WC gives MgZrNi2 intermetallic [No. 38] a density of states within about 0.2 eV of the Fermi level of 0.712 states/eV per atom. r2SCAN predicts that Li5AgCu4 intermetallic [No. 65] has a density of states within about 0.2 eV of the Fermi level of 0.300 states/eV per atom. PBEsol gives RhCu2Al4 intermetallic [No. 139] a density of states within about 0.2 eV of the Fermi level of 0.314 states/eV per atom, a shear modulus (Hill average) of 64.31 GPa, a Young's modulus (Hill average) of 166.8 GPa, an elastic constant C11 of 196.0 GPa, an elastic constant C12 of 104.5 GPa and an elastic constant C13 of 116.0 GPa. SCAN+rVV10 predicts that Au2Ga2Sn [P-3m1] has a density of states within about 0.2 eV of the Fermi level of 0.380 states/eV per atom. r2SCAN+SOC gives molybdenum disulphide [No. 136] a density of states within about 0.2 eV of the Fermi level of 0.601 states/eV per atom. r2SCAN gives rubidium fluoride (RbF2) [No. 139] (uniaxial [100] strain of +3%, laterally clamped) a density of states within about 0.2 eV of the Fermi level of 1.420 states/eV per atom, a mean Fermi velocity of 1.168 10⁵ m/s, an energy relative to the unstrained cell of 2.066 meV/atom and a uniaxial stress, positive in tension of 1.120 GPa. HSE06 gives Ni2AgSn [P63/mmc] a density of states within about 0.2 eV of the Fermi level of 0.438 states/eV per atom. r2SCAN predicts that Ta3Au intermetallic [No. 65] has a density of states within about 0.2 eV of the Fermi level of 0.802 states/eV per atom, a mean Fermi velocity of 4.079 10⁵ m/s, a shear modulus (Hill average) of 58.28 GPa, a Young's modulus (Hill average) of 159.6 GPa, a Poisson's ratio (Hill average) of 0.369 and a longitudinal speed of sound in a polycrystal of 4.034 km/s.